| crystal | space group | functional | remark | static dielectric constant |
|---|---|---|---|---|
| ordered Cd0.75Zn0.25S | P-43m | PBEsol | doubtful | 10 |
| ordered Sc0.8Al0.2N | C2/m | PBE | - | 53 |
| Li3 P1 S2 Se2 | Fmm2 | PBE | - | 10 |
| lutetium oxyfluoride | R-3m | PBEsol | - | 13 |